Simulation summary

[DFT (r2SCAN)] Nb3Pd intermetallic, slab model of the (010) surface, approximately 9 Å thick, {110} in cubic notation, with chromium replacing the outermost niobium (remark: doubtful: the run may have ended in a false, metastable or unconverged electronic or spin state): magnetic moment = 1.46 μB per atom
[HISS] TaCo4Ga3 intermetallic (I4/mmm), (100)-oriented surface, 4.1 Å slab: magnetic moment = 0.73 μB per atom